Formula, Space group, Case, Theory, ¹¹B isotropic HFCC [MHz], Dipolar hyperfine coupling T of ¹¹B (A∥ = a_iso + 2T) [MHz], ¹¹B nuclear quadrupole coupling eQV_zz/h [MHz], Integrated spin magnetization in the atom's Voronoi volume [electrons]
BN, #216, "manganese-on-boron substitution, charge +2, spin 1, about Td symmetry, nucleus: B with 4 N at 1.55 to 1.57 Å, 4.44 Å from the atom with the most spin, mean of 12 alike", DD-PBE0 on HSE06 geometries, 0.32, 0.29, -0.22, 0.001